bixbyite In2O3 (Ia-3), Ga on In's site next to a vacancy of In, in the lowest form on its migration path by r²SCAN (remark: a rival form or path lies close; not checked against measurements) => lowest principal value of the elastic dipole (positive if it expands the crystal) (charge -3, Fermi level at the valence band top) -5.7 eV, middle principal value of the elastic dipole (positive if it expands the crystal) (charge -3, Fermi level at the valence band top) -1.2 eV, highest principal value of the elastic dipole (positive if it expands the crystal) (charge -3, Fermi level at the valence band top) -0.5 eV
monoclinic HfZrO4 (No. 7), C_O center, atomically ordered alloy, global-minimum geometry for each charge state q by r²SCAN (remark: not checked against measurements) => lowest principal value of the elastic dipole (positive if it expands the crystal) (charge -2, Fermi level at the valence band top) 4.3 eV, middle principal value of the elastic dipole (positive if it expands the crystal) (charge -2, Fermi level at the valence band top) 14.5 eV, highest principal value of the elastic dipole (positive if it expands the crystal) (charge -2, Fermi level at the valence band top) 15.5 eV
2H-AlN, (Ga_Al–V_N) defect complex, lowest-energy configuration for each charge state by DD-r2SCAN (remark: not checked against measurements) => lowest principal value of the elastic dipole (positive if it expands the crystal) (charge +1, Fermi level at the valence band top) -4.1 eV, middle principal value of the elastic dipole (positive if it expands the crystal) (charge +1, Fermi level at the valence band top) -2.0 eV, highest principal value of the elastic dipole (positive if it expands the crystal) (charge +1, Fermi level at the valence band top) 7.7 eV
orthorhombic HfO2 (No. 29), Li_i center, at the global minimum of its migration energy profile by GGA-PBEsol (remark: not checked against measurements) => lowest principal value of the elastic dipole (positive if it expands the crystal) (charge +1, Fermi level at the valence band top) 3.0 eV, middle principal value of the elastic dipole (positive if it expands the crystal) (charge +1, Fermi level at the valence band top) 4.3 eV, highest principal value of the elastic dipole (positive if it expands the crystal) (charge +1, Fermi level at the valence band top) 10.8 eV
wurtzite GaN (P63mc), interstitial As, in the lowest form on its migration path by GGA-PBEsol (remark: a rival form or path lies close; not checked against measurements) => lowest principal value of the elastic dipole (positive if it expands the crystal) (charge +3, Fermi level at the valence band top) 24.7 eV, middle principal value of the elastic dipole (positive if it expands the crystal) (charge +3, Fermi level at the valence band top) 27.6 eV, highest principal value of the elastic dipole (positive if it expands the crystal) (charge +3, Fermi level at the valence band top) 28.6 eV
MnP-type NiSi, Co_Ni center by GGA-PBEsol (remark: not checked against measurements) => lowest principal value of the elastic dipole (positive if it expands the crystal) -1.7 eV, middle principal value of the elastic dipole (positive if it expands the crystal) -1.6 eV, highest principal value of the elastic dipole (positive if it expands the crystal) 0.0 eV
rocksalt MgO, (V_Mg–H_i) defect complex, lowest-energy configuration for each charge state by DD-r2SCAN (remark: the supercell may bias an open shell's anisotropy; not checked against measurements) => lowest principal value of the elastic dipole (positive if it expands the crystal) (charge +1, Fermi level at the valence band top) 1.3 eV, middle principal value of the elastic dipole (positive if it expands the crystal) (charge +1, Fermi level at the valence band top) 5.2 eV, highest principal value of the elastic dipole (positive if it expands the crystal) (charge +1, Fermi level at the valence band top) 5.2 eV
fcc Ir, (Nb_Ir–V_Ir) defect complex, at the global minimum of its migration energy profile by RPBE (remark: a rival form or path lies close; the same calculation in PBEsol missed its lab check) => lowest principal value of the elastic dipole (positive if it expands the crystal) -8.1 eV, middle principal value of the elastic dipole (positive if it expands the crystal) -4.5 eV, highest principal value of the elastic dipole (positive if it expands the crystal) -4.0 eV
anatase TiO2 (No. 141), Mn_Ti center, lowest-energy configuration for each charge state by DD-r2SCAN (remark: the supercell may bias an open shell's anisotropy; not checked against measurements) => lowest principal value of the elastic dipole (positive if it expands the crystal) (charge 0) -5.4 eV, middle principal value of the elastic dipole (positive if it expands the crystal) (charge 0) -4.5 eV, highest principal value of the elastic dipole (positive if it expands the crystal) (charge 0) -4.5 eV
zincblende SiC, Mg_Si center, lowest-energy configuration for each charge state by DD-r2SCAN (remark: not checked against measurements) => lowest principal value of the elastic dipole (positive if it expands the crystal) (charge -1, Fermi level at the valence band top) 7.0 eV, middle principal value of the elastic dipole (positive if it expands the crystal) (charge -1, Fermi level at the valence band top) 13.6 eV, highest principal value of the elastic dipole (positive if it expands the crystal) (charge -1, Fermi level at the valence band top) 13.6 eV
cubic diamond (C), W_C center, lowest-energy configuration for each charge state by DD-r2SCAN => lowest principal value of the elastic dipole (positive if it expands the crystal) (charge -1, Fermi level at the valence band top) 42.8 eV, middle principal value of the elastic dipole (positive if it expands the crystal) (charge -1, Fermi level at the valence band top) 42.8 eV, highest principal value of the elastic dipole (positive if it expands the crystal) (charge -1, Fermi level at the valence band top) 50.6 eV
hcp Ru (P63/mmc), Si on Ru's site next to a vacancy of Ru, in the lowest form on its migration path by RPBE (remark: a rival form or path lies close; the same calculation in PBEsol missed its lab check) => lowest principal value of the elastic dipole (positive if it expands the crystal) -11.5 eV, middle principal value of the elastic dipole (positive if it expands the crystal) -9.6 eV, highest principal value of the elastic dipole (positive if it expands the crystal) -6.4 eV
β-Ga2O3 (No. 12), (F_O–V_O) defect complex, lowest-energy configuration for each charge state by r²SCAN (remark: the pair may not be bound; not checked against measurements) => lowest principal value of the elastic dipole (positive if it expands the crystal) (charge +3, Fermi level at the valence band top) 0.0 eV, middle principal value of the elastic dipole (positive if it expands the crystal) (charge +3, Fermi level at the valence band top) 5.4 eV, highest principal value of the elastic dipole (positive if it expands the crystal) (charge +3, Fermi level at the valence band top) 11.3 eV
monoclinic ZrO2, Pt_Zr center, lowest-energy configuration for each charge state by HSE06 (remark: not checked against measurements) => lowest principal value of the elastic dipole (positive if it expands the crystal) (charge -2, Fermi level at the valence band top) -2.4 eV, middle principal value of the elastic dipole (positive if it expands the crystal) (charge -2, Fermi level at the valence band top) 9.5 eV, highest principal value of the elastic dipole (positive if it expands the crystal) (charge -2, Fermi level at the valence band top) 13.6 eV
zincblende GaP, (O_P–Si_Ga) defect complex, lowest-energy configuration for each charge state by DD-r2SCAN (remark: the pair may not be bound; not checked against measurements) => lowest principal value of the elastic dipole (positive if it expands the crystal) (charge +2, Fermi level at the valence band top) -8.1 eV, middle principal value of the elastic dipole (positive if it expands the crystal) (charge +2, Fermi level at the valence band top) 1.4 eV, highest principal value of the elastic dipole (positive if it expands the crystal) (charge +2, Fermi level at the valence band top) 1.9 eV
ZrSiO4 (I41/amd), vacancy of Si, in its lowest form at each charge by HSE06 (remark: the same atoms are lower as another defect; a doubtful state; the supercell may bias an open shell's anisotropy; not checked against measurements) => lowest principal value of the elastic dipole (positive if it expands the crystal) (charge 0) -1.8 eV, middle principal value of the elastic dipole (positive if it expands the crystal) (charge 0) 8.0 eV, highest principal value of the elastic dipole (positive if it expands the crystal) (charge 0) 14.0 eV